## InAlO2 (space group R-3m), neutral point defect V_In, supercell of 28 atoms
AK13 results
remark: doubtful
net spin moment of the cell: 0.951 μB

## CaCuF5 (space group C2/c), point defect Sc_Ca, sublattice concentration 1/4
r2SCAN+D3(BJ)-ATM results
remark: not the ground state
net spin moment of the cell: 7 μB
largest spin moment on one atom: 1.174 μB

## Cs3RbAu2P2 (space group Pm), neutral P vacancy (6-fold site), 32-atom cell
HSE06 hybrid DFT results
remark: doubtful
net spin moment of the cell: 1 μB

## GaAl6As7 (space group R3), neutral point defect V_As (site 2 of 3), supercell of 56 atoms
DFT-LDA results
net spin moment of the cell: 0.900 μB
largest spin moment on one atom: 0.125 μB

## LiTaCoAl (space group F-43m), neutral Ta vacancy, 32-atom cell
r2SCAN meta-GGA results
remark: doubtful: the moment doesn't fit the electron count, so bands are partly filled on this k-mesh
net spin moment of the cell: 1.59 μB
largest spin moment on one atom: 0.241 μB

## CdAs2 (space group I4122), Ru substituting for Cd, 1 in 8
TASK results
net spin moment of the cell: 2 μB
largest spin moment on one atom: 1.499 μB

## Ca2MnO4 (space group Cmce), neutral point defect V_O (6-fold site), supercell of 28 atoms
GGA-PBEsol results
remark: not the ground state; doubtful: the moment doesn't fit the electron count, so bands are partly filled on this k-mesh
net spin moment of the cell: 13.28 μB
largest spin moment on one atom: 3.162 μB

## Mn2CoAl (space group F-43m), Zn substituting for Al, 12.5% Zn
GGA-PBEsol results
remark: doubtful
net spin moment of the cell: 15.09 μB
largest spin moment on one atom: 2.536 μB

## SrNi4O8 (space group R-3m), Ge substituting for O (site 2 of 2), 1 in 16
DFT-LDA results
remark: doubtful: the moment doesn't fit the electron count, so bands are partly filled on this k-mesh
net spin moment of the cell: 1.744 μB
largest spin moment on one atom: 0.801 μB

## CuAsSe2 (space group Pnma), Mn substituting for Cu, 12.5% Mn
r2SCAN+rVV10 results
remark: doubtful: the moment doesn't fit the electron count, so bands are partly filled on this k-mesh
net spin moment of the cell: 4.89 μB
largest spin moment on one atom: 4.305 μB

## Ag3NO3Se (space group R3c), point defect Co_Ag, sublattice concentration 1/12
r2SCAN+rVV10 results
remark: doubtful: the moment doesn't fit the electron count, so bands are partly filled on this k-mesh
net spin moment of the cell: 2.917 μB
largest spin moment on one atom: 2.475 μB

## LaVOSe2 (space group C2/m), Sn substituting for V (12-fold site), 1 in 6
HISS results
net spin moment of the cell: 11 μB
largest spin moment on one atom: 2.618 μB

## Ca2SiS4 (space group Fddd), point defect Na_Ca, sublattice concentration 1/8
HSE06 hybrid DFT results
remark: doubtful
net spin moment of the cell: 1 μB

## InGaAlAs3 (space group P3m1), neutral As vacancy (next to 3 Al and 1 In), 24-atom cell
WC results
remark: doubtful: the moment doesn't fit the electron count, so bands are partly filled on this k-mesh
net spin moment of the cell: 0.641 μB
largest spin moment on one atom: 0.035 μB

## W2S3Se (space group P3m1), Ta substituting for W (next to 3 S and 3 Se), 25% Ta
rev-vdW-DF2 results
remark: doubtful
net spin moment of the cell: 0.120 μB
largest spin moment on one atom: 0.050 μB

## Ba2ZrFeO6 (space group Fm-3m), point defect La_Ba, sublattice concentration 1/6
HSEsol results
remark: doubtful: the run may have ended in a false, metastable or unconverged electronic or spin state
net spin moment of the cell: 5 μB
largest spin moment on one atom: 1.854 μB